{"formula": "I-atom loss on electron ionization of gaseous GeBrI3 (products: GeBrI2⁺ + I + 2 e⁻)", "xc": "ωB97M-V//ωB97X-D3(BJ)", "remark": "not checked against measurements", "minimum energy thermochemically required for the reaction at 0 K [eV]": 10.02}
{"formula": "amorphous Hf2Si2O5N2", "case": "reaction Si-O + HF → Si-F + H-O of one molecule with one Si-O bond, at one 1.59 Å bond picked as typical, with the attacked Si bonded to 2 O and 2 N, and the leaving O to 1 Si and 1 Hf at an angle of 171° to the bond", "xc": "transition-state theory on r2SCAN+rVV10", "remark": "not checked against measurements; a learned potential made the glass; other bonds change too; may be several orders of magnitude too high; the search is unsure in glasses with a metal; rough, as the saddle's unstable mode wasn't resolved; the attacked bond doesn't fully break; no tunnelling or back reaction", "log₁₀ of the pseudo-first-order rate constant per bond in s⁻¹, in equilibrium with gas at 1 bar and 25 °C": -11.8}
{"formula": "dissociation of H from adsorbed AlH3(N(CH3)3), leaving AlH2(N(CH3)3)* with H* also adsorbed, on the Al-terminated (100) facet of RuAl", "xc": "rev-vdW-DF2", "remark": "this method puts whole depositions too far uphill", "energy change of the surface reaction, each species adsorbed on its own [eV]": 0.66}
{"formula": "a-InGaZnO4 (cooling rate 270 K/ps)", "case": "O atom (bonded to 2 In, 1 Ga and 1 Zn; 3.31 Å from the defect) at an O vacancy (charge 0; the missing O was bonded to 1 In and 2 Ga; nearest metals Ga at 1.7 Å, In at 2.0 Å, Ga at 2.1 Å, Ga at 3.0 Å and Zn at 3.3 Å)", "xc": "HSE06 on r2SCAN geometries", "remark": "such values missed their lab check; a learned potential made the glass", "C_Q (e²qQ/h) of ¹⁷O [MHz]": -2.65}
{"formula": "perovskite-type SrHfO3 in which lanthanum replaces 1 of the strontium atoms and nitrogen replaces 1 of the oxygen atoms in 8 formula units", "case": "most stable configuration found, fully relaxed, Pm symmetry, pseudocubic a ≤ b ≤ c, clamped single-domain values at 0 K", "xc": "DFT-LDA", "remark": "not checked against measurements", "effective dielectric constant along the c axis over a ±1 MV/cm field range": 31.4, "change in c-axis polarization from 0 to 1 MV/cm [μC cm⁻²]": 2.69, "charged energy density for a c-axis field of 1 MV/cm [J/cm³]": 1.35}
{"formula": "first intermediate (INT1) in the aqueous reaction of HF with Si(NH2)F2-NHSiH3 (silicon nitride cluster model, Si-N scission)", "case": "3 further explicit waters, etchant at 1 mol/L, associative path; at this point: adduct", "xc": "ωB97M-V/SMD//B3LYP-D4", "Wiberg bond index of the Si–N bond to the leaving group": 0.80, "partial charge on the central Si from IAO population analysis [e]": 1.95, "IAO charge on the leaving N [e]": -1.19}
{"formula": "gas-phase reaction SePh2 → SePh + Ph", "xc": "PBE0-D3(BJ)", "remark": "not checked against measurements", "bond dissociation enthalpy, ΔH_298 [kJ/mol]": 300.1, "ΔS_rxn at 298 K and 1 bar [J/(mol K)]": 177}
{"formula": "monoclinic gallium sesquioxide", "case": "pair made of hydrogen at an interstitial site and the gallium vacancy, charge -2, on the Ga site with 4 O at 1.84 to 1.87 Å, the Ga site with 4 O at 1.84 to 1.87 Å and the Ga site with 4 O at 1.84 to 1.87 Å, atom: O with 3 Ga at 1.89 to 1.94 Å, 2.0 Å from the defect", "xc": "DFT (r2SCAN)", "O Bader charge q (ground state) [e]": -1.27, "Bader charge difference Δq of O (defective minus pristine crystal) [e]": 0.04}
{"formula": "gas-phase reaction e + IrS → Ir⁺ + S + 2e", "xc": "PBE0-D3(BJ)//ωB97X-D3(BJ)", "remark": "not checked against measurements; includes a large, rough spin-orbit shift; a ground state's spin is unsure", "minimum energy thermochemically required for the reaction at 0 K [eV]": 13.07}
{"formula": "clean Ta(110)", "case": "etch step XeF2(g) → F (on 3 Ta) + XeF (on 3 Ta) (XeF2 breaking its Xe-F bond), cell area 1.23 nm²", "xc": "r2SCAN+rVV10", "reaction ZPE change, ΔZPE_rxn (product minus separated reactants) [eV]": 0.00}
{"formula": "ferroelectric LiNbO3", "sg": "R3c", "case": "interstitial Ni", "xc": "DFT (r2SCAN)", "remark": "a lower state may be missing", "unpaired-spin count for q = +4": 0.0, "unpaired-spin count for q = +2": 2, "unpaired-spin count for q = +1": 1, "unpaired-spin count for q = 0": 0.0, "local magnetic moment on the Ni atom in charge state +2, within its PAW sphere [μ_B]": 1.57, "local magnetic moment on the Ni atom in charge state +1, within its PAW sphere [μ_B]": 1.04}
{"formula": "Cu(111) with adsorbed GeCl2 and no other surface species or termination layer", "case": "not dissociated, surface concentration 1.14E14 cm-2", "xc": "r2SCAN+rVV10", "remark": "this method missed its lab check; at best metastable, as a reacted form is lower in r2SCAN+rVV10", "E_slab+ads − E_slab − E_ads,free [eV]": -1.88}
{"formula": "H2O on substrate-free monolayer h-BN", "case": "not dissociated, surface concentration 0.74E14 cm-2", "xc": "r2SCAN+rVV10", "E_def,surf [eV]": 0.01, "adsorbate contribution to the deformation energy [eV]": 0.00, "adsorbate-surface interaction energy relative to the deformed fragments [eV]": -0.16, "nonlocal correlation contribution to the adsorption energy (dispersion) [eV]": -0.06, "adsorption-induced change in zero-point energy [eV]": 0.04, "highest normal-mode wavenumber of the adsorbate in the harmonic approximation [cm⁻¹]": 3881}
{"formula": "the reaction Hdmpd* → dmpd* + H* on Ru(10-15)", "case": "Hdmpd: 2,4-dimethyl-1,3-pentadiene, dmpd: 2,4-dimethylpentadienyl", "xc": "RPBE//rev-vdW-DF2", "remark": "not checked against measurements", "energy change of the surface reaction, each species adsorbed on its own [eV]": -0.43}
{"formula": "surface reaction CpAl(CH3CH(CH2)CH3)2(ads) → CpAl(CH3CH(CH2)CH3)(ads) + CH3CH(CH2)CH3(ads) on Al/Ni-terminated NiAl(110)", "xc": "harmonic transition-state theory on RPBE//rev-vdW-DF2", "remark": "the saddle has no imaginary mode on a rigid slab", "log₁₀(k_−1/s⁻¹), reverse step, per site with θ = 1 for each reacting adsorbate, T = 300 °C": 6.6, "log10 of the reaction probability per gas-surface collision at 300 °C": -16.4}
{"formula": "gas-phase dissociation SnMe(OMe)2 → SnMe(OMe) + OCH3", "xc": "PBE0-D3(BJ)//ωB97X-D3(BJ)", "remark": "not checked against measurements", "bond dissociation energy (BDE) at 0 K [eV]": 1.73}